GdZn12 [I4/mmm] | r2SCAN meta-GGA | average net Bader charge per Gd atom 1.46 e | average net Bader charge per Zn atom -0.12 e
Mg2NiSn [P63/mmc] | r2SCAN meta-GGA | electronic density of states N(E_F) with SO coupling 0.28 per eV per atom
HfTiAu4 [P4/mmm] | r2SCAN meta-GGA | ω_p 2.76 eV | RMS Fermi velocity 3.52 ×10⁵ m/s | λ × ρ_0 25.6 ×10⁻¹⁶ Ω m² | lowest Drude plasma frequency 1.34 eV | largest principal plasma frequency 3.25 eV | ρλ product along the best axis 18.8 ×10⁻¹⁶ Ω m²
Ag2Ni3Cl8 [C2/m] | r2SCAN+U | energy above the convex hull 26 meV atom⁻¹ | ρ_calc 4.04 g cm⁻³
Ba2Pt6BAs [R-3m] | r2SCAN meta-GGA | electronic density of states N(E_F) with SO coupling 0.41 per eV per atom
MgZrCo [Cmcm] | r2SCAN meta-GGA | principal EFG component V_zz at the Mg site -1.47 ×10²¹ V/m² | electric field gradient asymmetry η at the magnesium nucleus 0.38 | magnitude of e²qQ/h at the Mg site 7.07 MHz | highest NQR transition frequency for Mg 2.07 MHz | principal EFG component V_zz at the Zr site 3.75 ×10²¹ V/m² | electric field gradient asymmetry η at the zirconium nucleus 0.34
Pr3Zn11 [Immm] | r2SCAN meta-GGA (remark: metallic, and in good metals electrons carry most of the heat) | Wiedemann–Franz electronic thermal conductivity at 300 K 11 W/m-K | bulk/shear modulus ratio 2.06 | v_l 4.17 km s⁻¹ | shear wave velocity 2.26 km s⁻¹ | average speed of sound 2.52 km s⁻¹ | Debye temperature θ_D 283 K | minimum lattice thermal conductivity κ_min 0.69 W/m-K
Ti2CBi [R-3m] | r2SCAN meta-GGA | principal EFG component V_zz at the Bi site -65.0 ×10²¹ V/m² | electric field gradient asymmetry η at the bismuth nucleus 0.00 | magnitude of e²qQ/h at the Bi site 663 MHz | highest NQR transition frequency for Bi 111 MHz
MgAg4Al3 [C2/m] | r2SCAN meta-GGA | perceptual lightness L* 86 | color coordinate a* 0.00 | b* coordinate in CIELAB colour space -2 | C* 2
Rb2AuBi [Cmcm] | r2SCAN+rVV10 shifted to the HSE06 gap | calculated optical absorption onset relative to E_g 0.41 eV | direct absorption edge (α = 10 μm⁻¹) 2.12 eV | coefficient of direct absorption for 589 nm light 6.8 per μm | limiting efficiency of a 0.5-micrometre-thick solar cell based on the direct absorption spectrum 21.0 %
Ag2ZrF6 [P21/c] | r2SCAN meta-GGA | per-atom electron population of the occupied Ag(4d) states 10 | centre of gravity of the occupied Ag 4d states with respect to the top of the valence band -0.60 eV | per-atom electron population of the occupied Zr(4d) states 1.5 | centre of gravity of the occupied Zr 4d states with respect to the top of the valence band -4.93 eV | per-atom electron population of the occupied F(2p) states 5.6 | centre of gravity of the occupied F 2p states with respect to the top of the valence band -3.90 eV
C14H15N5O [P-1] | HSE06 hybrid DFT | calculated minimum vertical gap between the valence and conduction bands 2.20 eV | calculated energy gap including spin-orbit interaction 2.17 eV